Simulation summary

monoclinic ZrO2(-111) hydroxylated to 4.5 bridged OH groups/nm², surface Zr atom (bonded to 6 O, and to N of the adsorbate; 1.5 Å below the adsorbate-free surface's top heavy atom) beside intact adsorbed trisilylamine, θ = 0.75 nm⁻² by HSE06 ΔSCF on r2SCAN+rVV10 geometries (remark: its lab check passed, but had no case like this; its calibration, in a metal, may not carry over; less sure for a transition metal in a compound) => core-level Zr 3d5/2 binding energy (from the vacuum level of the adsorbate-free surface, calibrated to one measured line) 186.11 eV